- Hf6Re2WPt3 (Cmmm): SCAN (remark: doubtful: it includes the strain energy of another functional's geometry) formation energy referenced to the P4/mmm phases of Hf2RePt and Hf2WPt -3.581 meV per atom